First-principles data

## GaN(10-10)/Cu interface
r2SCAN results
interfacial energy: 1.94 J/m2

## Fd-3m Ge(110) on P63/m Si3N4(10-10)
r2SCAN+rVV10 results
ideal work of separation (W_sep): 2.31 J/m2
shortest nearest-neighbour distance across the interface: 1.91 angstrom
interface dipole Δ: -0.87 eV

## VNi2Ga on InAlAs2(001)
r2SCAN with HSE06 band edges results
remark: this method failed its lab check
electron Schottky barrier: 0.16 eV
hole Schottky barrier: 1.20 eV

## Sr(001) in contact with CaF2(110) (fluorite structure)
r2SCAN+rVV10 results
interfacial distance: 2.13 angstrom

## GaN(10-10)/TiB2 interface
r2SCAN with HSE06 band edges results
remark: this method failed its lab check
electron Schottky barrier: 0.77 eV
hole Schottky barrier: 2.38 eV

## CuAu(101) on CdF2(111) (fluorite structure)
r2SCAN+rVV10 with HSE06 band edges results
electron Schottky barrier: 0.75 eV

## a-Pr2Zr2O7 on a 4H-SiC substrate
dielectric-dependent PBE0 results
remark: a learned potential made the glass; 4f levels left out
calculated insulator bandgap E_g: 5.554 eV

## cubic TiC(100)/anti-PbCl2-type Cs2S(001) stack
r2SCAN+rVV10 with HSE06 band edges results
remark: this method failed a lab check: a barrier's change between two metals on one substrate
electron Schottky barrier: 2.37 eV
hole Schottky barrier: 0.85 eV

## SiGe(110)/Ti3Rh5 interface
r2SCAN with HSE06 band edges results
remark: this method failed its lab check
electron Schottky barrier: 0.70 eV
hole Schottky barrier: 0.34 eV

## In0.875Al0.125As0.8125P0.1875/InAlAs (In fraction 0.6875) interface grown on GaAs0.25Sb0.75(001)
HSE06+SOC results
conduction band offset E_c(In0.6875Al0.3125As) − E_c(In0.875Al0.125As0.8125P0.1875): 0.159 eV
valence band offset E_v(In0.875Al0.125As0.8125P0.1875) − E_v(In0.6875Al0.3125As): 0.004 eV
calculated energy gap of In0.875Al0.125As0.8125P0.1875: 0.751 eV
calculated energy gap of In0.6875Al0.3125As: 0.914 eV

## InAlAs2(001)/Ti3Ga interface
r2SCAN with HSE06 band edges results
remark: this method failed its lab check
electron Schottky barrier: 0.32 eV
hole Schottky barrier: 1.04 eV

## cubic Ir(111)/cubic RuAl(111) interface
r2SCAN+rVV10 results
ideal work of separation (W_sep): 4.91 J/m2
shortest nearest-neighbour distance across the interface: 2.37 angstrom
junction contact potential: 0.93 eV

## Hf3Si electrode on a-ZrO2
r2SCAN with HSE06 band edges results
remark: a learned potential made the glass; doubtful
hole Schottky barrier: 4.207 eV

## TiN(001) in contact with ZrO2(100) (polar orthorhombic hafnia structure)
r2SCAN+rVV10 with HSE06 band edges results
electron Schottky barrier: 1.30 eV
observed: TiN on ZrO2: Schottky barrier for electrons 2 eV (film, in ZrO2/SrO/ZrO2 capacitor stack, approximate, internal photoemission)

## CsCl-type TbZn(110)/rutile IrO2(100) interface
r2SCAN+rVV10 results
ideal work of separation (W_sep): 5.77 J/m2
shortest nearest-neighbour distance across the interface: 1.95 angstrom
junction contact potential: -2.60 eV

## tetragonal CuInSe2(103)/tetragonal CuGaTe2(103) stack, lattice match 2
HSE06 results
remark: not checked against measurements
valence band offset E_v(CuInSe2) − E_v(CuGaTe2): -0.48 eV
conduction band offset E_c(CuInSe2) − E_c(CuGaTe2): -0.95 eV